{"compound": "LaCoSiN", "space_group": "P4/nmm", "method": "r²SCAN", "ratio of the second-greatest to the greatest of the three principal plasma energies": 1, "share of sunlight that a flat surface absorbs [%]": 56, "transmittance of daylight through a film 10 nm thick [%]": 53, "plasmonic quality −ε1/ε2 at 633 nm": 0.00, "reflectance at 633 nm [%]": 35, "contrast of the reflectance between polarisations at 633 nm [points]": 10}
{"compound": "Ge2TeSe", "space_group": "R-3m", "method": "HSE", "calculated band gap [eV]": 0.5}
{"compound": "B20 iron monogermanide", "space_group": "P2_13", "method": "r²SCAN", "shear modulus [GPa]": 66, "Young's modulus [GPa]": 164}
{"compound": "CuNiO2", "space_group": "C2/m", "method": "r2SCAN+U", "largest atomic moment [μB]": 1.65, "magnetisation [T]": 0.00, "lead of parallel spins over the best other order [meV per magnetic atom]": -102}